We ran HSE06 ΔSCF on r2SCAN+rVV10 geometries on a C atom (bonded to 2 H, C and Si) of intact adsorbed Si(nPr)(OMe)3 on hydroxylated anatase TiO2(001) slab with 4.7 terminally bound OH per nm² of surface (θ = 0.78 nm⁻²) (remark: its lab check passed, but had no case like this; the real surface's full reconstruction is left out) and found that its E_B(C 1s) (adsorbate-free surface E_vac = 0, calibrated to one experimental line) is 289.56 eV.

When a C atom (bonded to 3 H and C) of intact adsorbed HNEtMe on bare (0001) surface of α-Al2O3 (θ = 0.73 nm⁻²) is calculated with r2SCAN ΔSCF on r2SCAN+rVV10 geometries, the E_B(C 1s) (adsorbate-free surface E_vac = 0, calibrated to one experimental line) is 290.34 eV.

We ran r2SCAN ΔSCF on r2SCAN+rVV10 geometries on a C atom (in a molecule with no bond to the surface; bonded to 3 H and C; C-C 1.54 Å; one of 5 alike) of intact adsorbed 2,2,6,6-tetramethyl-3,5-heptanedione (enol) on low-cristobalite SiO2 (101) facet carrying trimethylsilyloxy groups at 2.4/nm² and OH at 2.4/nm² (θ = 0.61 nm⁻²) (remark: its lab check passed, but had no case like this; one of several forms of this termination) and found that its E_B(C 1s) (adsorbate-free surface E_vac = 0, calibrated to one experimental line) is 290.16 eV.

When a C atom (bonded to 2 F, and to 2 Ru of the surface) of intact adsorbed CF2 on Ru(0001), with a quarter layer of O in hcp hollows (2×2) (coverage 0.99 per nm²) is calculated with PBEsol ΔSCF on r2SCAN+rVV10 geometries (remark: its lab check passed, but had no case like this; at best metastable, as a reacted form is lower), the binding energy of the C 1s photoemission line (zero at the Fermi level, calibrated using one measured line) is 286.92 eV.